r2SCAN gives FeIr₃ (I4/mmm, No. 139) a volume per atom of 14 A^3/atom. the study of doping limits (r2SCAN, against HSE06's band edges) gives CaTi2SnO6 (Amm2) an n-type Fermi-level limit below EC of 0.74 eV and a VBM-referenced Fermi energy at the hole-doping limit of 0.49 eV. RPBE gives the (301) surface of CoNi8 (I4/mmm) (remark: on (301), next to Co and Ni) a dissociative adsorption barrier of gas-phase N₂ (RPBE) of 2.07 eV, a dissociation barrier of adsorbed N₂ (RPBE) of 2.23 eV, an ETS for N₂ dissociation in RPBE of 2.065 eV and a DFT-RPBE energy of side-by-side N₂ dissociation products of 0.31 eV. r2SCAN gives Dy₂Ir₂Zn (Immm, No. 71) a volume per atom of 20 A^3/atom. r2SCAN+rVV10 gives HgGeSb₂(116) (I4̄2d, No. 122) a surface energy per unit area of 0.5 J/m2. r2SCAN predicts that ErAgSn(101̄2) (P6₃mc, No. 186) has an energy of hydrogen adsorption with the regularized-restored SCAN (r²SCAN) functional of -0.93 eV, an energy of chlorine adsorption with the regularized-restored SCAN (r²SCAN) functional of -2.96 eV and a r2SCAN adsorption energy of H relative to that of Cl of 2.03 eV. r2SCAN predicts that a neutral C vacancy in V2ZnC (P63/mmc) (C-rich) has a ΔEf of 3.1 eV. r2SCAN gives Ag₂GeTe₃ (Cc, No. 9) (spin polarization neglected) a volume per atom of 31 A^3/atom.